DFT results

- LiSc2O3H (Immm): PBEsol+SOC average electron effective mass 0.70 m_0
- IrMoTaV (No. 216): PET-OMat-S (machine-learned potential) bulk modulus B 239 GPa